rev-vdW-DF2 gives SiFCH3 adsorbed on Si-terminated C49-TiSi2(021) (axes a < c < b) a shortest adsorbate-surface Si-Si bond length of 2.40 Å, an internal C-H bond length of the adsorbate of 1.10 Å, an internal C-Si bond length of the adsorbate of 1.87 Å and an internal Si-F bond length of the adsorbate of 1.63 Å.

LAK on r²SCAN geometries predicts that an H atom (of a hydroxyl; nearest O at 0.972 and 2.49 Å; its O has Zn at 2.09 Å (which has 5 O), In at 2.18 Å (6 O), Zn at 2.28 Å (4 O)) at interstitial H (charge -1; as a hydroxyl; nearest metals Zn at 2.6 Å, Zn at 2.7 Å, In at 2.7 Å, Ga at 3.1 Å and Ga at 3.3 Å) in am-InGaZnO4 (remark: such values missed their lab check, which had only other elements; a learned potential made the glass; metals trap two of the electrons, and in HSE06 such forms are almost never as stable as charge +1; includes a lasting rearrangement of the glass) has a ²H QCC (C_Q) of 0.285 MHz and an asymmetry parameter η of the electric field gradient tensor of 0.03.

r²SCAN+rVV10//rev-vdW-DF2 gives *Hf(NH2)Br → *Hf(NH)Br + *H on the Hf/N-terminated HfN(100) facet (remark: this method puts whole depositions too far uphill; the program warned about an electronic state) a reaction energy for separately adsorbed reactants and products of -0.54 eV.

RPA+rSE@PBEsol//r²SCAN+rVV10 predicts that NH3 adsorbed on hydroxylated β-Ga2O3(010), with 5.8 terminal OH and 5.8 bridging OH per nm² (coverage 0.73 per nm², intact) (remark: not checked against measurements) has an adsorption energy (negative if bound) of -1.17 eV.